Relaxed structures from a DFT study of an ordered alloy with Sn on 1 of 16 W sites in W (Im-3m); neutral W15Sn cell of symmetry Pm-3m, in tension along [100]

They can include metastable forms, forms that only their symmetry keeps from distorting, and reference structures, such as a clean host or a free molecule. Many lattices were held, and may come from another functional.

The crystal with its guest (W15Sn), relaxed in r2SCAN with the lattice free:
{"group": "Pm-3m", "cell": {"a": 6.362}, "sites": [["Sn", "1a", 0, 0, 0], ["W", "1b", 0.5, 0.5, 0.5], ["W", "3c", 0, 0.5, 0.5], ["W", "3d", 0, 0, 0.5], ["W", "8g", 0.2544, 0.2544, 0.2544]]}

The crystal with its guest (W15Sn), relaxed in r2SCAN with its tensile strain held at 1% and its other strains free:
{"group": "P4/mmm", "cell": {"a": 6.343, "c": 6.425}, "sites": [["Sn", "1a", 0, 0, 0], ["W", "1b", 0, 0, 0.5], ["W", "1c", 0.5, 0.5, 0], ["W", "1d", 0.5, 0.5, 0.5], ["W", "2e", 0, 0.5, 0.5], ["W", "2f", 0, 0.5, 0], ["W", "8r", 0.2543, 0.2543, 0.2546]]}

The crystal with its guest (W15Sn), relaxed in r2SCAN with its tensile strain held at 2.5% and its other strains free:
{"group": "P4/mmm", "cell": {"a": 6.315, "c": 6.521}, "sites": [["Sn", "1a", 0, 0, 0], ["W", "1b", 0, 0, 0.5], ["W", "1c", 0.5, 0.5, 0], ["W", "1d", 0.5, 0.5, 0.5], ["W", "2e", 0, 0.5, 0.5], ["W", "2f", 0, 0.5, 0], ["W", "8r", 0.2542, 0.2542, 0.255]]}

The crystal with its guest (W15Sn), relaxed in r2SCAN with its tensile strain held at 5% and its other strains free:
{"group": "P4/mmm", "cell": {"a": 6.269, "c": 6.68}, "sites": [["Sn", "1a", 0, 0, 0], ["W", "1b", 0, 0, 0.5], ["W", "1c", 0.5, 0.5, 0], ["W", "1d", 0.5, 0.5, 0.5], ["W", "2e", 0, 0.5, 0.5], ["W", "2f", 0, 0.5, 0], ["W", "8r", 0.2539, 0.2539, 0.2558]]}

The crystal with its guest (W15Sn), relaxed in r2SCAN with its tensile strain held at 7.5% and its other strains free:
{"group": "P4/mmm", "cell": {"a": 6.221, "c": 6.839}, "sites": [["Sn", "1a", 0, 0, 0], ["W", "1b", 0, 0, 0.5], ["W", "1c", 0.5, 0.5, 0], ["W", "1d", 0.5, 0.5, 0.5], ["W", "2e", 0, 0.5, 0.5], ["W", "2f", 0, 0.5, 0], ["W", "8r", 0.2535, 0.2535, 0.2567]]}

The crystal with its guest (W15Sn), relaxed in r2SCAN with its tensile strain held at 10% and its other strains free:
{"group": "P4/mmm", "cell": {"a": 6.168, "c": 6.998}, "sites": [["Sn", "1a", 0, 0, 0], ["W", "1b", 0, 0, 0.5], ["W", "1c", 0.5, 0.5, 0], ["W", "1d", 0.5, 0.5, 0.5], ["W", "2e", 0, 0.5, 0.5], ["W", "2f", 0, 0.5, 0], ["W", "8r", 0.2531, 0.2531, 0.2577]]}

The crystal with its guest (W15Sn), relaxed in r2SCAN with its tensile strain held at 12.5% and its other strains free:
{"group": "P4/mmm", "cell": {"a": 6.112, "c": 7.157}, "sites": [["Sn", "1a", 0, 0, 0], ["W", "1b", 0, 0, 0.5], ["W", "1c", 0.5, 0.5, 0], ["W", "1d", 0.5, 0.5, 0.5], ["W", "2e", 0, 0.5, 0.5], ["W", "2f", 0, 0.5, 0], ["W", "8r", 0.2525, 0.2525, 0.2588]]}

The crystal with its guest (W15Sn), relaxed in r2SCAN with its tensile strain held at 17.5% and its other strains free:
{"group": "P4/mmm", "cell": {"a": 5.999, "c": 7.475}, "sites": [["Sn", "1a", 0, 0, 0], ["W", "1b", 0, 0, 0.5], ["W", "1c", 0.5, 0.5, 0], ["W", "1d", 0.5, 0.5, 0.5], ["W", "2e", 0, 0.5, 0.5], ["W", "2f", 0, 0.5, 0], ["W", "8r", 0.252, 0.252, 0.2604]]}

The crystal with its guest (W15Sn), relaxed in r2SCAN with its tensile strain held at 20% and its other strains free:
{"group": "P4/mmm", "cell": {"a": 5.928, "c": 7.634}, "sites": [["Sn", "1a", 0, 0, 0], ["W", "1b", 0, 0, 0.5], ["W", "1c", 0.5, 0.5, 0], ["W", "1d", 0.5, 0.5, 0.5], ["W", "2e", 0, 0.5, 0.5], ["W", "2f", 0, 0.5, 0], ["W", "8r", 0.2521, 0.2521, 0.2579]]}

The crystal with its guest (W15Sn), relaxed in r2SCAN with its tensile strain held at 15% and its other strains free:
{"group": "P4/mmm", "cell": {"a": 6.057, "c": 7.316}, "sites": [["Sn", "1a", 0, 0, 0], ["W", "1b", 0, 0, 0.5], ["W", "1c", 0.5, 0.5, 0], ["W", "1d", 0.5, 0.5, 0.5], ["W", "2e", 0, 0.5, 0.5], ["W", "2f", 0, 0.5, 0], ["W", "8r", 0.2523, 0.2523, 0.2597]]}

The crystal with its guest (W15Sn), relaxed in PBEsol with the lattice free:
{"group": "Pm-3m", "cell": {"a": 6.336}, "sites": [["Sn", "1a", 0, 0, 0], ["W", "1b", 0.5, 0.5, 0.5], ["W", "3c", 0, 0.5, 0.5], ["W", "3d", 0, 0, 0.5], ["W", "8g", 0.2544, 0.2544, 0.2544]]}

The crystal with its guest (W15Sn), relaxed in PBEsol with its tensile strain held at 1% and its other strains free:
{"group": "P4/mmm", "cell": {"a": 6.316, "c": 6.399}, "sites": [["Sn", "1a", 0, 0, 0], ["W", "1b", 0, 0, 0.5], ["W", "1c", 0.5, 0.5, 0], ["W", "1d", 0.5, 0.5, 0.5], ["W", "2e", 0, 0.5, 0.5], ["W", "2f", 0, 0.5, 0], ["W", "8r", 0.2543, 0.2543, 0.2546]]}

The crystal with its guest (W15Sn), relaxed in PBEsol with its tensile strain held at 2.5% and its other strains free:
{"group": "P4/mmm", "cell": {"a": 6.288, "c": 6.494}, "sites": [["Sn", "1a", 0, 0, 0], ["W", "1b", 0, 0, 0.5], ["W", "1c", 0.5, 0.5, 0], ["W", "1d", 0.5, 0.5, 0.5], ["W", "2e", 0, 0.5, 0.5], ["W", "2f", 0, 0.5, 0], ["W", "8r", 0.2542, 0.2542, 0.255]]}

The crystal with its guest (W15Sn), relaxed in PBEsol with its tensile strain held at 5% and its other strains free:
{"group": "P4/mmm", "cell": {"a": 6.239, "c": 6.653}, "sites": [["Sn", "1a", 0, 0, 0], ["W", "1b", 0, 0, 0.5], ["W", "1c", 0.5, 0.5, 0], ["W", "1d", 0.5, 0.5, 0.5], ["W", "2e", 0, 0.5, 0.5], ["W", "2f", 0, 0.5, 0], ["W", "8r", 0.2538, 0.2538, 0.2557]]}

The crystal with its guest (W15Sn), relaxed in PBEsol with its tensile strain held at 7.5% and its other strains free:
{"group": "P4/mmm", "cell": {"a": 6.19, "c": 6.811}, "sites": [["Sn", "1a", 0, 0, 0], ["W", "1b", 0, 0, 0.5], ["W", "1c", 0.5, 0.5, 0], ["W", "1d", 0.5, 0.5, 0.5], ["W", "2e", 0, 0.5, 0.5], ["W", "2f", 0, 0.5, 0], ["W", "8r", 0.2535, 0.2535, 0.2565]]}

The crystal with its guest (W15Sn), relaxed in PBEsol with its tensile strain held at 10% and its other strains free:
{"group": "P4/mmm", "cell": {"a": 6.136, "c": 6.969}, "sites": [["Sn", "1a", 0, 0, 0], ["W", "1b", 0, 0, 0.5], ["W", "1c", 0.5, 0.5, 0], ["W", "1d", 0.5, 0.5, 0.5], ["W", "2e", 0, 0.5, 0.5], ["W", "2f", 0, 0.5, 0], ["W", "8r", 0.253, 0.253, 0.2576]]}

The crystal with its guest (W15Sn), relaxed in PBEsol with its tensile strain held at 15% and its other strains free:
{"group": "P4/mmm", "cell": {"a": 6.021, "c": 7.286}, "sites": [["Sn", "1a", 0, 0, 0], ["W", "1b", 0, 0, 0.5], ["W", "1c", 0.5, 0.5, 0], ["W", "1d", 0.5, 0.5, 0.5], ["W", "2e", 0, 0.5, 0.5], ["W", "2f", 0, 0.5, 0], ["W", "8r", 0.2521, 0.2521, 0.2595]]}

The crystal with its guest (W15Sn), relaxed in PBEsol with its tensile strain held at 17.5% and its other strains free:
{"group": "P4/mmm", "cell": {"a": 5.96, "c": 7.445}, "sites": [["Sn", "1a", 0, 0, 0], ["W", "1b", 0, 0, 0.5], ["W", "1c", 0.5, 0.5, 0], ["W", "1d", 0.5, 0.5, 0.5], ["W", "2e", 0, 0.5, 0.5], ["W", "2f", 0, 0.5, 0], ["W", "8r", 0.2523, 0.2523, 0.2589]]}

The crystal with its guest (W15Sn), relaxed in PBEsol with its tensile strain held at 12.5% and its other strains free:
{"group": "P4/mmm", "cell": {"a": 6.08, "c": 7.128}, "sites": [["Sn", "1a", 0, 0, 0], ["W", "1b", 0, 0, 0.5], ["W", "1c", 0.5, 0.5, 0], ["W", "1d", 0.5, 0.5, 0.5], ["W", "2e", 0, 0.5, 0.5], ["W", "2f", 0, 0.5, 0], ["W", "8r", 0.2526, 0.2526, 0.2585]]}

The crystal with its guest (W15Sn), relaxed in RPBE with the lattice free:
{"group": "Pm-3m", "cell": {"a": 6.422}, "sites": [["Sn", "1a", 0, 0, 0], ["W", "1b", 0.5, 0.5, 0.5], ["W", "3c", 0, 0.5, 0.5], ["W", "3d", 0, 0, 0.5], ["W", "8g", 0.2545, 0.2545, 0.2545]]}

The crystal with its guest (W15Sn), relaxed in RPBE with its tensile strain held at 1% and its other strains free:
{"group": "P4/mmm", "cell": {"a": 6.403, "c": 6.486}, "sites": [["Sn", "1a", 0, 0, 0], ["W", "1b", 0, 0, 0.5], ["W", "1c", 0.5, 0.5, 0], ["W", "1d", 0.5, 0.5, 0.5], ["W", "2e", 0, 0.5, 0.5], ["W", "2f", 0, 0.5, 0], ["W", "8r", 0.2544, 0.2544, 0.2548]]}

The crystal with its guest (W15Sn), relaxed in RPBE with its tensile strain held at 2.5% and its other strains free:
{"group": "P4/mmm", "cell": {"a": 6.374, "c": 6.583}, "sites": [["Sn", "1a", 0, 0, 0], ["W", "1b", 0, 0, 0.5], ["W", "1c", 0.5, 0.5, 0], ["W", "1d", 0.5, 0.5, 0.5], ["W", "2e", 0, 0.5, 0.5], ["W", "2f", 0, 0.5, 0], ["W", "8r", 0.2543, 0.2543, 0.2552]]}

The crystal with its guest (W15Sn), relaxed in RPBE with its tensile strain held at 5% and its other strains free:
{"group": "P4/mmm", "cell": {"a": 6.325, "c": 6.743}, "sites": [["Sn", "1a", 0, 0, 0], ["W", "1b", 0, 0, 0.5], ["W", "1c", 0.5, 0.5, 0], ["W", "1d", 0.5, 0.5, 0.5], ["W", "2e", 0, 0.5, 0.5], ["W", "2f", 0, 0.5, 0], ["W", "8r", 0.254, 0.254, 0.256]]}

The crystal with its guest (W15Sn), relaxed in RPBE with its tensile strain held at 7.5% and its other strains free:
{"group": "P4/mmm", "cell": {"a": 6.276, "c": 6.904}, "sites": [["Sn", "1a", 0, 0, 0], ["W", "1b", 0, 0, 0.5], ["W", "1c", 0.5, 0.5, 0], ["W", "1d", 0.5, 0.5, 0.5], ["W", "2e", 0, 0.5, 0.5], ["W", "2f", 0, 0.5, 0], ["W", "8r", 0.2536, 0.2536, 0.2569]]}

The crystal with its guest (W15Sn), relaxed in RPBE with its tensile strain held at 10% and its other strains free:
{"group": "P4/mmm", "cell": {"a": 6.222, "c": 7.064}, "sites": [["Sn", "1a", 0, 0, 0], ["W", "1b", 0, 0, 0.5], ["W", "1c", 0.5, 0.5, 0], ["W", "1d", 0.5, 0.5, 0.5], ["W", "2e", 0, 0.5, 0.5], ["W", "2f", 0, 0.5, 0], ["W", "8r", 0.2531, 0.2531, 0.258]]}

The crystal with its guest (W15Sn), relaxed in RPBE with its tensile strain held at 12.5% and its other strains free:
{"group": "P4/mmm", "cell": {"a": 6.166, "c": 7.225}, "sites": [["Sn", "1a", 0, 0, 0], ["W", "1b", 0, 0, 0.5], ["W", "1c", 0.5, 0.5, 0], ["W", "1d", 0.5, 0.5, 0.5], ["W", "2e", 0, 0.5, 0.5], ["W", "2f", 0, 0.5, 0], ["W", "8r", 0.2527, 0.2527, 0.259]]}

The crystal with its guest (W15Sn), relaxed in RPBE with its tensile strain held at 17.5% and its other strains free:
{"group": "P4/mmm", "cell": {"a": 6.05, "c": 7.546}, "sites": [["Sn", "1a", 0, 0, 0], ["W", "1b", 0, 0, 0.5], ["W", "1c", 0.5, 0.5, 0], ["W", "1d", 0.5, 0.5, 0.5], ["W", "2e", 0, 0.5, 0.5], ["W", "2f", 0, 0.5, 0], ["W", "8r", 0.2523, 0.2523, 0.2604]]}

The crystal with its guest (W15Sn), relaxed in RPBE with its tensile strain held at 20% and its other strains free:
{"group": "P4/mmm", "cell": {"a": 5.974, "c": 7.706}, "sites": [["Sn", "1a", 0, 0, 0], ["W", "1b", 0, 0, 0.5], ["W", "1c", 0.5, 0.5, 0], ["W", "1d", 0.5, 0.5, 0.5], ["W", "2e", 0, 0.5, 0.5], ["W", "2f", 0, 0.5, 0], ["W", "8r", 0.2526, 0.2526, 0.2578]]}

The crystal with its guest (W15Sn), relaxed in RPBE with its tensile strain held at 15% and its other strains free:
{"group": "P4/mmm", "cell": {"a": 6.108, "c": 7.385}, "sites": [["Sn", "1a", 0, 0, 0], ["W", "1b", 0, 0, 0.5], ["W", "1c", 0.5, 0.5, 0], ["W", "1d", 0.5, 0.5, 0.5], ["W", "2e", 0, 0.5, 0.5], ["W", "2f", 0, 0.5, 0], ["W", "8r", 0.2524, 0.2524, 0.2599]]}
